First-principles data

Crystal; Case; Method; Remark; Result
β-Ga₂O₃ (010) surface without adsorbates; "surface Ga atom (bonded to H and 3 O; 0.2 Å below the adsorbate-free surface's top heavy atom) beside reacted SiHMe3 (split into C3H9Si (on O) and H (on Ga)), adsorbed at an areal density of 0.73/nm²"; r²SCAN ΔSCF on r²SCAN+rVV10 geometries; "its lab check passed, but had no case like this; the surface is metastable, as it has a lower form; other products may be lower"; "Ga 2p3/2 core-level shift with respect to the substrate line -0.41 eV; Ga 2p3/2 core-level shift excluding final-state screening, relative to the same line of the substrate -0.30 eV; screening component of the substrate-referenced gallium 2p3/2 binding-energy shift -0.11 eV"
bare Ge(100) p(2×2) surface with tilted dimers; Ga atom (bonded to 3 C, and to Ge of the surface) of intact adsorbed GaEt3, adsorbed at an areal density of 0.78/nm²; HSE06 ΔSCF on r²SCAN+rVV10 geometries; "not checked against measurements; at best metastable, as a reacted form is lower"; Ga 2p3/2 core-level binding-energy shift relative to Ga bonded to 3 C in gaseous GaEt3 -2.36 eV
bare, unpassivated (110) GaAs; "surface Ga atom (bonded to 3 As, and to O of the adsorbate; 0.5 Å below the adsorbate-free surface's top heavy atom; one of 2 alike) beside intact adsorbed O2, adsorbed at an areal density of 0.74/nm²"; PBEsol ΔSCF on r²SCAN+rVV10 geometries; "its lab check passed, but had no case like this; a bond of the surface opens"; Ga 2p3/2 core-level shift with respect to the substrate line 0.25 eV
uncovered (110) face of tantalum; "Ga atom (in C2H5Ga; bonded to C, and to 3 Ta of the surface) of reacted GaEt3 (split into C2H5Ga (on Ta), C2H5 (on Ta), C2H4 (on Ta) and H (on Ta)), adsorbed at an areal density of 0.81/nm²"; RPBE ΔSCF on r²SCAN+rVV10 geometries; "not checked against measurements; other products may be lower"; ΔBE Ga 2p3/2 + φ (ref. Ga bonded to 3 C in gaseous GaEt3, φ of the adsorbate-free surface) -2.02 eV
GaN(10-10) with coadsorbed NH₂ and H, one on each first-layer Ga and N atom, respectively; "surface Ga atom (bonded to 3 N, and to O of the adsorbate; 1.8 Å below the adsorbate-free surface's top heavy atom) beside reacted atomic O (turned into H2NO (with NH2 from the slab, on Ga)), adsorbed at an areal density of 1.01/nm²"; HSE06 ΔSCF on r²SCAN+rVV10 geometries; "its lab check passed, but had no case like this; other products may be lower"; Ga 2p3/2 core-level shift with respect to the substrate line 0.20 eV
uncovered (0001) face of cobalt; "Ga atom (in C2H6Ga; bonded to 2 C, and to 3 Co of the surface) of the adsorbed product of the step GaMe3 → GaMe2* + Me*, adsorbed at an areal density of 1.19/nm²"; PBEsol ΔSCF on r²SCAN+rVV10 geometries; "not checked against measurements; the product may have lower forms"; work-function-corrected Ga 2p3/2 core-level shift relative to Ga bonded to 3 C in gaseous GaMe3 (adsorbate-free surface Φ added) -1.88 eV
hydroxylated α-Al2O3(0001), with 15.3 bridging OH per nm²; "Ga atom (in C2H5Ga; bonded to C, and to 3 O of the surface) of the adsorbed product of the step O-H* + O-GaEt2* → (O)2GaEt* + C2H6 (earlier: GaEt3 binds at O-H and loses Et as C2H6), coverage 0.73 per nm²"; r²SCAN ΔSCF on r²SCAN+rVV10 geometries; "not checked against measurements; the product may have lower forms"; "Ga 2p3/2 core-level binding-energy shift relative to Ga bonded to 3 C in gaseous GaEt3 -1.77 eV; initial-state part of the Ga 2p3/2 shift (relative to Ga bonded to 3 C in gaseous GaEt3) -1.37 eV; final-state (screening) part of the Ga 2p3/2 shift (relative to Ga bonded to 3 C in gaseous GaEt3) -0.40 eV"
hydroxylated wurtzite ZnO(0001), with 5.6 bridging OH per nm²; "Ga atom (in C4H10Ga; bonded to 2 C, and to 2 O of the surface) of reacted GaEt3 (split into C4H10Ga (on O) and C2H5 (on Zn)), coverage 0.92 per nm²"; r²SCAN ΔSCF on r²SCAN+rVV10 geometries; "not checked against measurements; the slab has an unscreened polarization field; other products may be lower"; "Ga 2p3/2 core-level binding-energy shift relative to Ga bonded to 3 C in gaseous GaEt3 -2.96 eV; initial-state part of the Ga 2p3/2 shift (relative to Ga bonded to 3 C in gaseous GaEt3) -2.13 eV; final-state (screening) part of the Ga 2p3/2 shift (relative to Ga bonded to 3 C in gaseous GaEt3) -0.83 eV"
uncovered (110) face of tungsten; Ga atom (bonded to 3 C, and to 3 W of the surface) of intact adsorbed GaMe3, adsorbed at an areal density of 0.88/nm²; RPBE ΔSCF on r²SCAN+rVV10 geometries; "not checked against measurements; at best metastable, as a reacted form is lower"; work-function-corrected Ga 2p3/2 core-level shift relative to Ga bonded to 3 C in gaseous GaMe3 (adsorbate-free surface Φ added) -2.19 eV
hydroxylated rutile SnO₂(110) with terminal OH groups at 4.7 per nm² and bridging OH groups at 4.7 per nm²; "Ga atom (in C4H10Ga; bonded to 2 C, and to 2 O of the surface) of the adsorbed product of the step O-H* + GaEt3 → O-GaEt2* + C2H6, adsorbed at an areal density of 0.78/nm²"; PBEsol ΔSCF on r²SCAN+rVV10 geometries; "not checked against measurements; the product may have lower forms"; Ga 2p3/2 core-level binding-energy shift relative to Ga bonded to 3 C in gaseous GaEt3 -0.80 eV
hydroxylated anatase TiO2(001), with 4.7 terminal OH per nm²; Ga atom (bonded to 3 C, and to O of the surface) of intact adsorbed GaMe3, coverage 0.78 per nm²; r²SCAN ΔSCF on r²SCAN+rVV10 geometries; "not checked against measurements; the real surface's full reconstruction is left out"; "XPS shift ΔE_B of Ga 2p3/2 relative to Ga with 3 C neighbours in trimethylgallium vapour -1.63 eV; ΔE_IS(Ga 2p3/2) relative to Ga bonded to 3 C in gaseous GaMe3 -0.41 eV; ΔBE_FS of Ga 2p3/2 relative to Ga bonded to 3 C in gaseous TMGa -1.22 eV"